A missing B atom in h-BN [P6$_{3}$/mmc] (at the measured lattice, charge -1, spin 1, about D3h symmetry, nucleus: B with 3 N at 1.44 to 1.45 Å, 2.81 Å from the atom with the most spin, mean of 3 alike) was studied in HSE06 hybrid DFT, where its ¹¹B nuclear quadrupole coupling eQV_zz/h equals 3.66 MHz, its quadrupolar asymmetry parameter η$_{Q}$ equals 0.07, its ∫(ρ↑ − ρ↓) dV over the atom's Voronoi cell equals -0.003 electrons and its p-orbital spin population in the atom's PAW sphere equals -0.002 electrons.
A defect pair of a B-on-Si substitution and a B-on-Si substitution in 4H-SiC (4H polytype, charge -1, spin 1/2, on the hexagonal site of Si and the hexagonal site of Si, about C1 symmetry, nucleus: B with 3 C at 1.65 to 1.66 Å, part of the defect, 2.5 Å from the atom with the most spin) was studied in HSE06 hybrid DFT, where its ¹¹B nuclear quadrupole coupling eQV_zz/h equals 3.84 MHz, its quadrupolar asymmetry parameter η$_{Q}$ equals 0.03, its ∫(ρ↑ − ρ↓) dV over the atom's Voronoi cell equals 0.047 electrons and its p-orbital spin population in the atom's PAW sphere equals 0.012 electrons.
A defect pair of a substitutional B dopant and Co in an interstitial position in diamond cubic Si [Fd-3m] (charge 0, spin 1, about C3v symmetry, nucleus: B with 4 Si at 2.09 to 2.15 Å and 1 Co at 2.17 Å, part of the defect, 2.17 Å from the atom with the most spin) was studied in HSE06 hybrid DFT, where its ¹¹B nuclear quadrupole coupling eQV_zz/h equals -0.47 MHz, its quadrupolar asymmetry parameter η$_{Q}$ equals 0.00, its ∫(ρ↑ − ρ↓) dV over the atom's Voronoi cell equals 0.061 electrons, its integrated s spin density inside the atomic PAW sphere equals 0.002 electrons and its p-orbital spin population in the atom's PAW sphere equals 0.034 electrons.
Within HSE06 hybrid DFT, a defect pair of a B-on-Si substitution and a Ge-on-Si substitution in α-quartz SiO$_{2}$ (charge 0, spin 1/2, about C1 symmetry, nucleus: B with 3 O at 1.37 Å, part of the defect, 2.31 Å from the atom with the most spin) is found to have a ¹¹B nuclear quadrupole coupling eQV_zz/h of 3.37 MHz, a quadrupolar asymmetry parameter η$_{Q}$ of 0.08, a ∫(ρ↑ − ρ↓) dV over the atom's Voronoi cell of -0.003 electrons and a p-orbital spin population in the atom's PAW sphere of -0.001 electrons.